Computed values

compound	symmetry	system	method	remark	result
bcc Ti	-	-	LDA	-	density of states within about 0.2 eV of the Fermi level 2.139 states/eV per atom; mean Fermi velocity 3.142 10⁵ m/s
TiGeSi	Fdd2	-	r2SCAN	-	density of states within about 0.2 eV of the Fermi level 0.341 states/eV per atom
WPtS4	P2/m	-	r2SCAN	-	density of states within about 0.2 eV of the Fermi level 0.436 states/eV per atom
Hf4SSe6Te	Pm	biaxial ε_∥ = +1.2%, (001) plane	PBE+D3(BJ)	-	longest distance from S to its first shell of neighbours 2.552 Å; strain normal to the (001) plane -0.513 %
RuCoPtSi6	P-3m1	P-3m1 order with 33% unlike pairs	PBEsol	-	volume 14 Å³/atom
NbS2	-	sheet	revPBE	-	lowest optical phonon at the zone centre (negative if imaginary) 202.6 cm⁻¹
B2PN	-	sheet, +1.5% biaxial strain in its plane	MACE-MPA-0 (machine-learned potential)	doubtful: it relaxed to a cell whose proportions differ from the given one's by over 8%	energy relative to the unstrained cell 8.300 meV/atom; mean in-plane stress, positive in tension 2.489 N/m
GeSb2SeTe3	-	sheet	SCAN	doubtful	electron affinity 5.3 eV
Ti2MoN3	P-3m1	-	PBE	-	energy of formation -1.2 eV/atom
Zr2Ti3N5	C2/m	-	r2SCAN	-	computed band gap 0.0 eV
YCo4Al8	I4/mmm	-	PBEsol	-	volume 14 Å³/atom
HfSi7C8	P3m1	-	PET-OMat-S (machine-learned potential)	-	energy of formation -0.2 eV/atom